Compound  Space group  Case  Functional  Remark  Result
LiTiSCl3  P-3  -  rev-vdW-DF2  -  net magnetization 0.00 μB per atom
TiZrGe2N5  Cmcm, orthorhombic  -  r2SCAN  the magnetic order is undecided  largest atomic magnetic moment 0.45 Bohr magnetons; magnetisation μ0M 0.10 T; abs(P(EF)) 45 %; FM stabilisation energy against the most favourable competing order 0.0 meV per magnetic atom
(103)-oriented PtNiFe2 surface  P4/mmm, tetragonal  -  r2SCAN  perhaps lowered by a distortion  surface formation energy 2.19 J/m²
TiCrCaSrO6  C2/c, monoclinic  -  r2SCAN+U  -  E_form -3.03 eV atom⁻¹
Mn3As  P4/nmm  -  r2SCAN+rVV10  the magnetic order is undecided  largest atomic magnetic moment 3.97 Bohr magnetons; magnetisation μ0M 0.00 T; abs(P(EF)) 0.00 %; FM stabilisation energy against the most favourable competing order -170 meV per magnetic atom
(112)-oriented RaCN2 surface  I4/mcm, tetragonal  -  r2SCAN  -  ionization potential 3.61 eV
CrWO4  I41md  -  r2SCAN+U  -  crystal density 7.76 g/cc; E_hull (compound itself excluded from the hull) 10 meV atom⁻¹
AuCsGeS4  P42/mnm, tetragonal  -  r2SCAN  -  volume per atom 34.7 Å³/atom
Na2W4O13  P-1  -  G0W0@r2SCAN (with r2SCAN's spin-orbit coupling added)  -  minimum vertical band gap from one-shot GW with spin-orbit coupling 4.86 eV; calculated Eg,dir − Eg (G0W0+SOC) 0.02 eV
RuTiO4  I41/a, tetragonal  -  r2SCAN  -  volume per atom 10.5 Å³/atom
CuFe2GeC2O4F12  C2/c  -  r2SCAN+rVV10  the magnetic order is undecided  net magnetization 0.05 μB per atom
CrMoTaC  P4/nmm, tetragonal  -  r2SCAN  -  crystal density 10.90 g/cc; E_hull (compound itself excluded from the hull) 31 meV atom⁻¹; crystal binding energy relative to isolated atoms 6.49 eV atom⁻¹; electronic DOS g(EF) 0.30 per eV per atom
Nb2W3Mo4  P-3m1  (21-33) surface  r2SCAN  -  workfunction 4.00 eV
Mg3FeInN4  C2221  -  r2SCAN  -  calculated smallest direct gap 1.20 eV
RaBiO3  I4/m  -  AFQMC on cohesion (against r2SCAN)  -  ΔE_coh (AFQMC − DFT) 0.02 eV atom⁻¹
(130)-oriented Cr4CH2 surface  Pbam, orthorhombic  -  r2SCAN  -  workfunction 4.30 eV
Ge3MoN3  P21/c, monoclinic  -  r2SCAN  -  volume per atom 13.4 Å³/atom
Al2GeSiTe6  P-31m, trigonal  -  r2SCAN+rVV10  -  volume per atom 27.6 Å³/atom
FeO3  Im-3, cubic  -  r2SCAN  -  net magnetization 0.00 μB per atom
TiCa3OS4  Cmcm, orthorhombic  -  r2SCAN  -  calculated VBM–CBM gap 0.00 eV
WMn2O7  P21, monoclinic  -  r2SCAN+U+rVV10  -  volume per atom 10.1 Å³/atom
(10-10)-oriented NiAs-type CrSe surface  P63/mmc, hexagonal  -  r2SCAN+rVV10  -  workfunction 4.80 eV
Heusler AlAu2Sc  -  -  r2SCAN  -  crystal density 11.01 g/cc; crystal binding energy relative to isolated atoms 4.35 eV atom⁻¹; electronic DOS g(EF) 0.44 per eV per atom
Ti2SiS5  P1, triclinic  -  r2SCAN+rVV10  -  net magnetization 0.01 μB per atom
MoSn2Te5  P-1, triclinic  -  r2SCAN+rVV10  -  E_form -0.24 eV atom⁻¹
VNbAl2Te6  P1, triclinic  -  r2SCAN+rVV10  -  net magnetization 0.00 μB per atom
Ga2NbTiHf2  P-3m1, trigonal  -  r2SCAN  -  calculated VBM–CBM gap 0.00 eV
Ga3Pd4Ca  P63/mmc, hexagonal  -  r2SCAN  -  E_form -0.70 eV atom⁻¹
Ti3LaO6  P-1, triclinic  -  r2SCAN+U  -  net magnetization 0.00 μB per atom
Mn8Pr4GeSi3C4  P4mm, tetragonal  -  r2SCAN  4f moments left out  largest atomic magnetic moment 2.89 Bohr magnetons; magnetisation μ0M 0.00 T; abs(P(EF)) 0.00 %; FM stabilisation energy against the most favourable competing order -122 meV per magnetic atom
(211)-oriented SnInV4Nb2 surface  P4/mmm, tetragonal  -  PBEsol  -  workfunction 3.98 eV
WGa3N5  Pc, monoclinic  -  r2SCAN  -  crystal density 7.49 g/cc; E_hull (compound itself excluded from the hull) 93 meV atom⁻¹; crystal binding energy relative to isolated atoms 4.99 eV atom⁻¹